Computed values

compound  space group  case  method  remark  result
gas-phase reaction HF + Si(CH3)(OSiH3)3 → CH4 + SiF(OSiH3)3  -  second reactant: a molecular model of a methyl; surface modeled: a low-k organosilicate  transition-state theory with Eckart tunneling on ωB97M-V//ωB97X-D3(BJ)  not checked against measurements  high-pressure-limit log₁₀(reaction efficiency per collision) at 100 °C -24.0; high-pressure-limit log₁₀(reaction efficiency per collision) at 200 °C -19.9; high-pressure-limit log₁₀(reaction efficiency per collision) at 300 °C -17.2; high-pressure-limit log₁₀(reaction efficiency per collision) at 400 °C -15.3
loss of one I atom from adsorbed SiHI to the surface, forming SiH* and I*, on Si-terminated TiSi₂ (C54) (111)  -  -  r²SCAN+rVV10//rev-vdW-DF2  the same calculation in rev-vdW-DF2 missed its lab check  activation energy from the adsorbed reactant 0.50 eV
Au(100) surface carrying 5.9 adsorbed bromine atoms per nm², with no termination before adsorption  -  removal of one surface atom as AuBr3(g), 1.34 nm² cell  RPBE//r²SCAN+rVV10  not checked against measurements; an upper bound  E_removal (easiest site found, any ligands from the surface) 1.93 eV
La-doped anatase TiO₂ with 2 La substituting for Ti and 1 oxygen vacancy per 12 formula units  -  lowest arrangement found, stress-free  r²SCAN+rVV10  this method missed its lab check; the rutile cell is probably only metastable; the rutile cell is partly reconstructed; the rutile cell can't hold a distortion that may lower it; the anatase cell is partly reconstructed; these methods wrongly put other TiO2 phases below rutile  energy with the rutile phase taken as zero -51.6 meV per formula unit
the gas-phase dissociation WF2Cl⁺ → WFCl + F⁺  -  -  ωB97M-V//ωB97X-D3(BJ)  not checked against measurements; a ground state's spin is unsure  energy change on dissociation at 0 K 14.38 eV
AlN in the flat-layer P6_3/mmc-type hexagonal structure (planarity imposed), with Ca on 4.17% and V on 2.08% of cation sites  -  stress-free, one quasi-random Al45Ca2VN48 cell  HSE06 on r²SCAN+rVV10 geometries  not checked against measurements  valence-band maximum relative to that of the wurtzite phase, aligned at the anions 0.70 eV; conduction band minimum relative to that of the wurtzite phase, anion-aligned -0.14 eV
bare rutile TiO2(110)  -  etch step ClF3(g) → ClF2 (on 1 O) + F (on 1 Ti) (ClF3 breaking its Cl-F bond), 1.15 nm² cell  rev-vdW-DF2//r²SCAN+rVV10  not checked against measurements; sensitive to the slab's thickness  adsorption energy E_ads prior to reaction, with negative values for exothermic adsorption -0.75 eV; reaction energy referenced to the separated reactants -1.62 eV
gaseous RuHF5  -  -  r²SCAN-D4//PBE0-D3(BJ)  a species has a lower, rearranged form  energy of the broken-symmetry singlet relative to the triplet 30.6 kJ mol⁻¹
gas-phase reaction SiH3N(CH3)2 → SiH2N(CH3)2 + H  -  -  r²SCAN-D4//PBE0-D3(BJ)  not checked against measurements  ΔHr(T = 298 K) 351.1 kJ mol⁻¹
clean (110) facet of W  -  reaction Hf(OiPr)4 → Hf(OiPr)3* + OiPr* (Hf(OiPr)4 = tetraisopropoxohafnium) at a full inhibitor layer of bis(dimethylamino)dimethylsilane (bound by SiMe2(NMe2)2 → SiC4H12N* + C2H6N*; 1.3 per nm²), less one molecule per cell,, 1.48 nm² cell, gas at 10 Pa  transition-state theory on r²SCAN+rVV10  not checked against measurements; the product can fall back, so it assumes a further step that takes 1 s; with estimated vibrations  log10 of the net rate per site in s⁻¹ at 150 °C, ignoring competing reactions -3.1; log10 of the net rate per site in s⁻¹ at 250 °C, ignoring competing reactions -2.5; log10 of the net rate per site in s⁻¹ at 350 °C, ignoring competing reactions -2.1
gas-phase dissociation Ru(allyl)Br(CO)2 → RuBr(CO)2 + allyl  -  -  PBE0-D3(BJ)//ωB97X-D3(BJ)  not checked against measurements  dissociation energy at 0 K 2.23 eV
the reaction CHC* → C2* + H* on Hf/N-terminated HfN(100)  -  -  rev-vdW-DF2  this method missed its lab check; the program warned about an electronic state  activation energy from the adsorbed reactant 1.54 eV
single H2O inserted into amorphous In-Ga-Zn oxide (1:2:1 cation ratio) as an intact molecule or an OH pair  -  at a site beside a void where it rests at charge 0 as two hydroxyls, with O bonded to Ga at 1.83 Å, In at 2.09 Å, and O bonded to In at 2.13 Å, In at 2.28 Å  DD-PBE0  a learned potential made the glass; not checked against measurements, and a related check on crystals missed; one site in one model  energy of the hydroxyl pair with respect to the undissociated molecule -0.62 eV
GaN  -  substitutional Gd on the Ga site (Gd_Ga), neutral, 1e20 defects/cm³, 300 K, relaxation-time approximation  r²SCAN + T-matrix and Boltzmann transport  this method missed its lab check  frequency up to which the spectral thermal conductivity integrates to 50% of κ_lat 3.6 THz; phonon MFP at 50% thermal conductivity accumulation 140 nm
a free-standing (210) film of 7 cation layers cut from antipolar orthorhombic (Pbca) HfO2  -  indexed on a 10.0 × 5.2 × 5.0 Å cell, bare  one-shot HSE06 on r²SCAN+rVV10 orbitals and geometries  not checked against measurements; the k-mesh can miss a band edge  surface ionization potential on the side where the vacuum level lies higher 6.33 eV; ionisation energy I measured to the lower of the slab's two vacuum levels 6.22 eV; EA (higher-vacuum-level surface) 1.52 eV; electron affinity Eea of the termination with the lower vacuum energy 1.41 eV; calculated Eg (counting any surface states) 4.8 eV
monoclinic InGaZnO₄  No. 10  N–N complex (N_O–N_O), Ga and Zn ordered in rows, charge +3, spin 1/2, on the O site with 2 Ga and 2 Zn at a mean 1.99 Å and the O site with 1 Ga and 3 In at a mean 2.15 Å, about Cs symmetry, nucleus: O with 1 Zn at 1.94 Å and 3 In at 2.14 to 2.30 Å, 2.76 Å from the atom with the most spin, mean of 2 alike  HSE06  -  ¹⁷O HFC principal value Aii (lowest in magnitude) 2.58 MHz; ¹⁷O A-tensor eigenvalue of intermediate magnitude 3.07 MHz; ¹⁷O A-tensor eigenvalue of largest magnitude -6.88 MHz; A_iso^core(¹⁷O) 2.56 MHz
amorphous In-Zn oxide (In:Zn = 1:3)  -  O vacancy (charge +1; the missing O was bonded to 1 In and 3 Zn; nearest metals Zn at 1.8 Å, Zn at 2.0 Å, Zn at 2.4 Å, In at 2.6 Å and Zn at 3.1 Å)  HSE06 on r²SCAN geometries  not checked against measurements; a learned potential made the glass; it may ionize in a larger cell; this form is never the stable one in HSE06  rms EPR linewidth ΔB_rms (whole pattern, In, Ga and H hyperfine structure) 18.6 mT; standard deviation of the full EPR spectrum due to In, Ga and H hyperfine splittings excluding the largest-contributing nucleus 15.1 mT; spin PR (fraction of the ~150-atom supercell) 0.087
h-BN  -  H–H complex (Hᵢ–Hᵢ), at the measured lattice, charge +1, spin 1/2, about Cs symmetry, nucleus: N with 1 H at 1.03 Å and 3 B at 1.52 to 1.56 Å, 2.28 Å from the atom with the most spin  r²SCAN on HSE06 geometries  this charge is never the stable one  ¹⁴N nuclear quadrupole coupling constant 1.80 MHz; N↑ − N↓ in the atom's Voronoi cell 0.025 electrons
gaseous PhSH  -  name: benzenethiol  ωB97M-V//ωB97X-D3(BJ)  -  ionisation energy (vertical) 8.32 eV; adiabatic ionization energy (AIE) 8.19 eV
gas-phase F-loss channel [SiF₃(NCO)]⁺ → [SiF₂(NCO)]⁺ + F  -  -  ωB97M-V//ωB97X-D3(BJ)  not checked against measurements  energy change on dissociation at 0 K 3.30 eV
MoO₂Br₂* → MoOBr₂* + O* on Mo(110) with 8.0 × 10¹⁴ O atoms/cm² present beforehand  -  1.12 nm² cell  optB88-vdW//rev-vdW-DF2  this method puts whole depositions too far uphill; the layer rearranges into a higher form than its reference, and a lower one may exist; it may split as it lands  ΔE_rxn (species adsorbed separately) 0.02 eV
bare tungsten(110) versus amorphous SiO₂, OH coverage 4.1 nm⁻²  -  initial uptake of tetraisopropoxohafnium after the inhibitor acetic acid (100 Pa; a layer with a one-molecule gap in each cell wherever it stays), precursor at 10 Pa  transition-state theory on rev-vdW-DF2//r²SCAN+rVV10 (no better than guessing on published processes)  this method missed its lab check on sticking probabilities; first steps on ideal surfaces, not a film's selectivity; one patch of a glass that a learned potential made; the slab has a lower form; this approach missed its lab check on selectivity; uptake on SiO2 is rough; uptake on W(110) is rough  log10 uptake rate on W(110) minus log10 uptake rate on SiO₂ at 150 °C -32.7
diamond cubic Si  Fd-3m  Cu on Si's site, charge 0, spin 1/2, about Cs symmetry, nucleus: Si with 4 Si at 2.36 to 2.37 Å, 4.46 Å from the atom with the most spin, mean of 2 alike  HSE06  not the lowest state that a search found; not HSE06's ground state; may be spin-contaminated; sensitive to the k-mesh; rough, as it's sensitive to the k-mesh; the isotropic part lacks core polarization  Fermi-contact hyperfine coupling a for silicon-29 -12.2 MHz; b(²⁹Si) (A∥ = a + 2b) -3.79 MHz
amorphous mixed oxide of indium, gallium and zinc in the atomic proportions 1:1:4  -  O atom (bonded to 1 In and 2 Zn; 2.59 Å from the defect) at interstitial H (charge -1; as H on metal; nearest metals Zn at 1.7 Å, Zn at 1.7 Å, In at 2.8 Å, Ga at 3.0 Å and Zn at 3.4 Å)  r2SCAN  not checked against measurements; a learned potential made the glass; usually not the lowest form at this charge; without the cell's charged background, about 0.2 eV higher per unit of positive charge; with the core hole its sign may differ  O 1s binding energy shift in the initial-state approximation, relative to the O mean in the pristine film -0.93 eV; initial-state chemical shift of the O 1s XPS binding energy from the same atom's defect-free value -0.31 eV